First-principles data

Within r2SCAN+U, Ni2O(PO4) (Pnma) is found to have a calculated bandgap energy of 0.0 eV.